Calculated properties

| formula | symmetry | functional | result |
|---|---|---|---|
| Zr$_{3}$Si | #86 | r2SCAN | average on-site force constant of Zr 127 N/m; average on-site force constant of Si 151 N/m |
| SrZn$_{2}$WN$_{4}$ | #121 | r2SCAN | average on-site force constant of Sr 134 N/m; average on-site force constant of Zn 116 N/m; average on-site force constant of W 767 N/m; average on-site force constant of N 252 N/m |